Simulation summary

Compound & Symmetry & Theory & Theoretical bandgap [eV] \\
\hline
Y3IrSn2 & Pnma & r2SCAN & 0.00 \\
HfFeCoGa & F$\bar{4}$3m & HSE06 & 0.00 \\
ZnInAlO$_{4}$ & Cmcm & HSE06 & 3.34 \\
Li$_{2}$Ca$_{5}$F$_{12}$ & C2/m & HSE06 & 8.64 \\
Sr$_{2}$UVS$_{6}$ & P$\bar{1}$ & HSE06 & 1.55 \\
Sc$_{4}$Ag$_{2}$InAl & R$\bar{3}$m & r2SCAN & 0.00 \\
VF$_{2}$ & P4$_{2}$/mnm & HSE06 & 3.61 \\
Na$_{3}$LuCl$_{6}$ & R$\bar{3}$ & HSE06 & 6.94 \\
C$_{16}$H$_{8}$F$_{6}$O$_{6}$S$_{2}$ & P$\bar{1}$ & HSE06 & 2.53 \\
Sc3Si & Pnma & r2SCAN & 0.00 \\
Cu$_{2}$MgF$_{8}$ & P2$_{1}$/c & HSE06 & 3.40 \\
Cs$_{2}$CaPuI$_{6}$ & Fm$\bar{3}$m & HSE06 & 1.61 \\